[MACE-MPA-0 (machine-learned potential)] AuPd3 in Pm-3m, #221, lattice parameters set to AuCu3 values: minimum optical phonon frequency ω_min at the Γ point (imaginary modes negative) = 164.4 cm-1